triclinic Ge4AsP3Se4 (P1) | HSE06+D3(BJ) | computed band gap: 1.02 eV
tetragonal ZnSc2SnN4 (I-4) | vdW-DF3-opt1 | computed band gap: 2.13 eV
SiC (Imm2), at 10 GPa | r²SCAN | computed band gap: 0.74 eV [observed: SiC (hexagonal, P63mc) at ambient pressure: band gap = 3.0 eV (293 K)]
rhombohedral LuRhH6 (R-3m) | DD-RSH-CAM | computed band gap: 1.75 eV
hexagonal Nb4N2SnS (P-6m2) | GGA-PBEsol | computed band gap: 0.00 eV
orthorhombic ordered Sn0.25Si0.75 (Pmmn), -3% uniaxial strain parallel to [010] | HSE06 | computed band gap: 0.86 eV
tetragonal Ni5SiAs (P4/mmm), constrained to the Ni5GaAs lattice | HSE06 | computed band gap: 0.00 eV
rhombohedral In5Al3P4Sb4 (R3m) | HSE06 | computed band gap: 0.17 eV
trigonal SrHgAsH (P3m1) | GW (G₀W₀@HSE06) | computed band gap: 0.98 eV
rhombohedral Y2Sc2AlN5 (R3m), +2% [1-100] uniaxial strain, lateral dimensions fixed | LDA (remark: doubtful: the gap is so narrow that the bands may be crossed or inverted) | computed band gap: 0.05 eV
ZrRuAl (Cmcm) | PBEsol+DMFT | computed band gap: 0.00 eV
tetragonal La2MnO4 (I4/mmm), 16 GPa | PBEsol+SOC | computed band gap: 0.00 eV